Simulation summary

[r²SCAN] SrPd2Si2 (strontium palladium silicide) (Fddd, No. 70): reflectance (450 nm) = 32 %, reflectance (550 nm) = 51 %, reflectance (633 nm) = 62 %, reflectance (650 nm) = 64 %
[r²SCAN] Sr2ScF7 (P21/c): mean Bader basin volume (Sr) = 15.8 Å³, mean Bader basin volume (Sc) = 8.1 Å³, mean Bader basin volume (F) = 13.8 Å³
[HSE] CuC10N2H6I4Cl2 (P-1, No. 2): sizes of the largest moments within atomic spheres (Cu) = 0.65 μB
[r²SCAN] Sc-Ni-Cu compound Sc2Ni2Cu (P4/mbm, No. 127): electrons per atom (filled shells, Sc 3d) = 1.9, band centre from the Fermi level (filled shells, Sc 3d) = -2.32 eV, electrons per atom (filled shells, Ni 3d) = 8.9, band centre from the Fermi level (filled shells, Ni 3d) = -2.11 eV, electrons per atom (filled shells, Cu 3d) = 9.7, band centre from the Fermi level (filled shells, Cu 3d) = -2.98 eV
[r²SCAN+rVV10] PaPuBr6 (protactinium plutonium bromide) (C2/m, No. 12): plasma frequency = 0.53 eV, rms Fermi velocity = 0.94 ×10⁵ m/s, resistivity times mean free path = 186 ×10⁻¹⁶ Ω m², lowest plasma frequency = 0.11 eV, highest plasma frequency = 0.91 eV, resistivity times mean free path along best axis = 66.1 ×10⁻¹⁶ Ω m²
[r²SCAN+rVV10] Ba-Sn-Bi compound BaSn2Bi (Cmcm, No. 63): states at Fermi level with spin-orbit coupling = 0.54 per eV per atom
[r²SCAN+U] YbV(AsO4)2 (C2/m): mean Bader basin volume (Yb) = 13.1 Å³, mean Bader basin volume (V) = 7.7 Å³, mean Bader basin volume (As) = 7.7 Å³, mean Bader basin volume (O) = 14.5 Å³
[r²SCAN] Y2Zn3Ge (yttrium zinc germanide) (Pmm2, No. 25): mean Bader basin volume (Y) = 16.6 Å³, mean Bader basin volume (Zn) = 21.0 Å³, mean Bader basin volume (Ge) = 25.5 Å³